First-principles data

According to HSE06, Al₃In₃Sb₂P₂As₂ (space group Cm, no. 8) (remark: doubtful: it includes the strain energy of another functional's geometry) has a ΔH_mix relative to In₃Al₃P₄As₂ (Cm) and In₃Al₃Sb₄As₂ (Cm) of 10.86 meV atom⁻¹.